1. bare RuAl(110) surface, ordered monolayer of the carboxylic acid C19H38O2 (R-COOH → RCOO* + ½ H2, R = octadecyl): optB88-vdW on rev-vdW-DF2 geometries (remark: this kind of calculation missed its lab check; r2SCAN+rVV10's magnetism here may be an artefact) molecular areal density of lowest energy per molecule (candidates 3.19, 3.99 and 5.32) 5.32 molecules/nm²
2. bare GaN(10-10) surface, ordered monolayer of the thiol C6H5F9S (R-SH → RS* + H*, R = 1H,1H,2H,2H-perfluorohexyl, H* on a surface anion): BEEF-vdW on rev-vdW-DF2 geometries (remark: this kind of calculation missed its lab check) molecular areal density of lowest energy per molecule (candidates 2.03, 2.43 and 3.04) 3.04 molecules/nm²
3. pristine (0001) facet of Co, ordered monolayer of the carboxylic acid C12H22O2 (R-COOH → RCOO* + ½ H2, R = undec-10-enyl): rev-vdW-DF2 (remark: this kind of calculation missed its lab check) molecular areal density of lowest energy per molecule (candidates 3.81, 4.76 and 5.44) 4.76 molecules/nm²
4. bare m-HfO2(001) surface, ordered monolayer of the sulfonic acid C10H5F17O3S (R-SO3H → RSO3* + H*, R = 1H,1H,2H,2H-perfluorodecyl, H* on a surface anion): rev-vdW-DF2 (remark: this kind of calculation missed its lab check; at one density or more, includes a rearrangement of the surface) molecular areal density of lowest energy per molecule (candidates 1.9, 2.53 and 3.79) 1.90 molecules/nm²
5. bare ZrN(100) surface, ordered monolayer of the phosphonic acid C12H27O3P (R-PO(OH)2 → RPO3H* + ½ H2, R = dodecyl): rev-vdW-DF2 (remark: this kind of calculation missed its lab check) molecular areal density of lowest energy per molecule (candidates 3.18, 3.82 and 4.77) 3.82 molecules/nm²
6. bare NiAl(110) surface, ordered monolayer of the phosphonic acid C6H7O3P (R-PO(OH)2 → RPO3* + H2, R = phenyl): r2SCAN+rVV10 on rev-vdW-DF2 geometries (remark: this kind of calculation missed its lab check; at one density or more, the molecules pull a cation off the surface, and may etch it) surface coverage giving the lowest energy per molecule, out of 3.46 and 4.33 3.46 molecules/nm²
7. pristine (110) facet of W, ordered monolayer of the amine C6H7N (R-NH2 → RNH2*, R = phenyl): BEEF-vdW on rev-vdW-DF2 geometries (remark: this kind of calculation missed its lab check; at one density or more, a ring has leant over, and binds through its carbons) molecular areal density of lowest energy per molecule (candidates 3.54, 4.04 and 4.72) 4.04 molecules/nm²
8. pristine (010) surface of β-Ga2O3, ordered monolayer of the phosphonic acid C18H39O3P (R-PO(OH)2 → RPO3H* + H*, R = octadecyl, H* on a surface anion): optB88-vdW on rev-vdW-DF2 geometries (remark: this kind of calculation missed its lab check; at one density or more, protons moved, so the layer isn't quite the equation's product; at one density or more, includes a rearrangement of the surface) molecular areal density of lowest energy per molecule (candidates 1.46, 2.91 and 4.37) 1.46 molecules/nm²
9. bare rutile SnO2(110), ordered monolayer of the amine C8H19N (R-NH2 → RNH2*, R = octyl): r2SCAN+rVV10 on rev-vdW-DF2 geometries (remark: this kind of calculation missed its lab check; sensitive to the slab's thickness; at one density or more, not every molecule is bonded to the surface) molecular areal density of lowest energy per molecule (candidates 2.33, 3.11 and 4.66) 2.33 molecules/nm²
10. bare rutile TiO2(110), ordered monolayer of the thiol C11H25NS (R-SH → RS* + H*, R = 11-aminoundecyl, H* on a surface anion): rev-vdW-DF2 (remark: this kind of calculation missed its lab check; sensitive to the slab's thickness; at one density or more, not every molecule is bonded to the surface; at one density or more, protons moved, so the layer isn't quite the equation's product) molecular areal density of lowest energy per molecule (candidates 2.61, 3.49 and 5.23) 2.61 molecules/nm²
11. pristine (111) facet of Ir, ordered monolayer of the thiol C7H8S (R-SH → RS* + ½ H2, R = benzyl): r2SCAN+rVV10 on rev-vdW-DF2 geometries (remark: this kind of calculation missed its lab check) molecular areal density of lowest energy per molecule (candidates 3.93, 4.49 and 5.24) 3.93 molecules/nm²
12. bare m-WO3(001) surface, ordered monolayer of the phosphonic acid C7H9O3P (R-PO(OH)2 → RPO3H* + H*, R = benzyl, H* on a surface anion): BEEF-vdW on rev-vdW-DF2 geometries (remark: this kind of calculation missed its lab check; at one density or more, protons moved, so the layer isn't quite the equation's product) surface coverage giving the lowest energy per molecule, out of 1.84 and 3.69 3.69 molecules/nm²
13. bare Ta(110), ordered monolayer of the thiol C7H8S (R-SH → RS* + ½ H2, R = benzyl): optB88-vdW on rev-vdW-DF2 geometries (remark: this kind of calculation missed its lab check; at one density or more, a packing with broken molecules is lower, so the layer may not last; at one density or more, a ring has leant over, and binds through its carbons) molecular areal density of lowest energy per molecule (candidates 3.72, 4.35 and 5.21) 3.72 molecules/nm²
14. bare Ag(111), ordered monolayer of the carboxylic acid C7H6O2 (R-COOH → RCOO* + ½ H2, R = phenyl): optB88-vdW on rev-vdW-DF2 geometries (remark: this kind of calculation missed its lab check) molecular areal density of lowest energy per molecule (candidates 3.47, 3.97 and 4.63) 4.63 molecules/nm²
15. bare MgO(100), ordered monolayer of the sulfonic acid C12H26O3S (R-SO3H → RSO3* + H*, R = dodecyl, H* on a surface anion): r2SCAN+rVV10 on rev-vdW-DF2 geometries (remark: this kind of calculation missed its lab check) molecular areal density of lowest energy per molecule (candidates 3.25, 3.79 and 4.55) 4.55 molecules/nm²
16. bare tetragonal SrTiO3(001), TiO2-ended, ordered monolayer of the alcohol C8H18O (R-OH → RO* + H*, R = octyl, H* on a surface anion): optB88-vdW on rev-vdW-DF2 geometries (remark: this kind of calculation missed its lab check) surface coverage giving the lowest energy per molecule, out of 3.3 and 4.95 3.30 molecules/nm²
17. bare Ru(0001), ordered monolayer of the alcohol C10H5F17O (R-OH → RO* + ½ H2, R = 1H,1H,2H,2H-perfluorodecyl): r2SCAN+rVV10 on rev-vdW-DF2 geometries (remark: this kind of calculation missed its lab check) molecular areal density of lowest energy per molecule (candidates 2.27, 2.65 and 3.17) 2.65 molecules/nm²
18. pristine (111) facet of Rh, ordered monolayer of the carboxylic acid C7H6O2 (R-COOH → RCOO* + ½ H2, R = phenyl): BEEF-vdW on rev-vdW-DF2 geometries (remark: this kind of calculation missed its lab check) molecular areal density of lowest energy per molecule (candidates 3.22, 4.02 and 4.6) 4.02 molecules/nm²
19. pristine (001) surface of β-Mo2N, ordered monolayer of the thiol C18H38S (R-SH → RS* + ½ H2, R = octadecyl): r2SCAN+rVV10 on rev-vdW-DF2 geometries (remark: this kind of calculation missed its lab check; r2SCAN+rVV10's magnetism here may be an artefact) surface coverage giving the lowest energy per molecule, out of 3.69 and 5.54 3.69 molecules/nm²
20. bare wurtzite ZnO(10-10), ordered monolayer of the amine C4H11N (R-NH2 → RNH2*, R = butyl): rev-vdW-DF2 (remark: this kind of calculation missed its lab check) molecular areal density of lowest energy per molecule (candidates 2.98, 3.98 and 4.47) 2.98 molecules/nm²
21. pristine (111) facet of Al, ordered monolayer of the thiol C18H38S (R-SH → RS* + ½ H2, R = octadecyl): rev-vdW-DF2 (remark: this kind of calculation missed its lab check) molecular areal density of lowest energy per molecule (candidates 3.63, 4.15 and 4.84) 3.63 molecules/nm²